We ran r2SCAN meta-GGA on the potassium sodium fluoride KNaF2 (Fd-3m, No. 227) and found that its V/N is 15.3 Å^3/atom.